Compound & Space group & Functional & Direct absorption edge (α = 10 μm⁻¹) [eV] & Absorption coefficient at 589 nm from direct transitions [per μm] \\
\hline
C$_9$H$_{13}$CuN$_4$S$_4$ & P$\bar{1}$ & r2SCAN+rVV10 shifted to the HSE06 gap & 2.95 & 5.5 \\